DFT results

According to vdW-DF3-opt1, lithium persulfide in P63/mmc (+1.5% biaxial strain in the (0001) plane) has a calculated lowest direct band-gap energy E_dir of 1.229 eV.

At the r²SCAN level, SnGe2SeTe2 in Immm shows a calculated lowest direct band-gap energy E_dir of 0.216 eV.

According to DSH, AgScOSe in P4/nmm has a calculated lowest direct band-gap energy E_dir of 2.194 eV.

According to SCAN+rVV10, Al4CdSb4Te in R3m has a calculated lowest direct band-gap energy E_dir of 1.454 eV.